Simulation summary

## amorphous InGaZnO4 with 6.9 OH per nm², band of the bend of OH bonded to Ga (one mode per cell) at the reacting site after the step O-SnMe3* + H2O → O-SnMe2(OH)* + CH4 (earlier: SnMe4 binds at O-H and loses Me as CH4), 1.2 nm² cell
r²SCAN+rVV10 results
remark: not checked against measurements; one small patch, and a learned potential made the glass; the product may have lower forms
infrared intensity I_⊥ (per cell, field perpendicular to the surface plane): 10 km/mol

## hydroxylated monoclinic ZrO2 (-111) facet with 4.5 μ-OH groups per nm², C atom (in C4H12N2Zr; bonded to 3 H and N; one of 4 alike) of the adsorbed product of the step O-H* + O-Zr(NMe2)3* → (O)2Zr(NMe2)2* + HNMe2 (earlier: Zr(NMe2)4 binds at O-H and loses NMe2 as HNMe2), 0.75 nm⁻² coverage
r²SCAN+rVV10 results
remark: the product may have lower forms
shortest C-H bond distance: 1.09 angstrom
length of the longest carbon–hydrogen bond: 1.10 angstrom
r(C-N): 1.45 angstrom
height h above the top non-H atom of the adsorbate-free slab: 2.5 angstrom

## x = 1.75 composition of a-SiOₓ modeled by Si40O70, reaction Si-O + H2 → Si-H + H-O of one molecule with one Si-O bond, site selected as typical, Si–O distance 1.61 Å, first shell of 4 O for the attacked Si and 2 Si for the leaving O, Si–O–Si = 123°
r²SCAN+rVV10 results
remark: barely checked against measurements; the glass is a bond-switching model; probably about 0.2 eV too low, to judge by coupled cluster on molecules; the highest of 2 saddles
E(TS) − E(free molecule) − E(empty glass): 2.74 eV
E_act with respect to the molecule's most favorable state next to the bond: 2.83 eV

## aqueous Cd-Se scission with HBr as the etching species (Cd(OH)(H2O)2-SeH cluster for CdSe), pathway with the new ligand coordinating to the metal first, 3 additional explicit waters, preformed etchant complex at 1 mol/L
ωB97M-V/C-PCM//B3LYP-D4 results
remark: this method missed its lab check; includes the metal's uptake of water; the metal may hold too few waters
G_rel of the reactant complex (RC) at 25 °C, with the infinitely separated reactants set to zero: -91.4 kJ mol⁻¹
activation free energy from the separated reactants to the first transition state (Cd–Br bond formation) at 25 °C: -89.8 kJ mol⁻¹
relative free energy of the pre-cleavage intermediate carrying a new non-aqua ligand on the metal (25 °C, sum of isolated reactants set to zero): -105.2 kJ mol⁻¹
ΔG‡(TS2) with respect to the separated reactants for Cd–Se bond scission at 25 °C: -54.1 kJ mol⁻¹
relative free energy of the product complex (PC) at 25 °C, with the sum of the isolated reactants set to zero: -62.6 kJ mol⁻¹

## the reaction CHCHCCH* → C2H2* + CHC* on Al-terminated NiAl(100)
rev-vdW-DF2 results
remark: this method missed its lab check
barrier height from the adsorbed reactant to the transition state: 1.64 eV

## wurtzite GaN alloyed with In at 16.7% of the cation sites, (0001) film, +1% biaxial strain, Ga40In8N48 SQS cell, homogeneous polarization switching via the h-BN-like structure
r²SCAN+rVV10 results
remark: this method missed its lab check; real films switch at far lower fields
E_c (intrinsic, max. path slope, forward): 40.5 MV/cm
theoretical intrinsic coercivity from the steepest slope of the polarization-reversal path, backward: 40.3 MV/cm

## cubic ordered In0.25Al0.75As [P-43m], substitutional Au impurity at the In site, alloy with ordered site occupancies
r²SCAN with HSE06 band edges results
remark: spin-orbit coupling matters here, and is left out; less sure for a partly filled d or f shell
double acceptor level (-1/-2) above E_v: 1.21 eV
double acceptor level (-1/-2) below E_c: 0.95 eV

## step HI* → H* + I* on the Si-terminated TaSi2(10-12) surface with an I precoverage of 6.5 nm⁻², 1.53 nm² surface supercell
rev-vdW-DF2 results
remark: this method missed its lab check on clean surfaces' barriers; the barrier may be too high, as the path starts above the reactants' lowest state; the layer rearranges into a higher form than its reference, and a lower one may exist; the search may have missed a lower arrangement of the layer
transition-state energy referenced to the vapor-phase reactant: 0.76 eV
E_TS(covered) − E_TS(clean), both relative to the gas phase: 1.05 eV